{"compound": "Ti2WMn2C2", "space_group": "I4/mmm", "method": "DFT (PBEsol)", "volume [Å³/atom]": 11.2}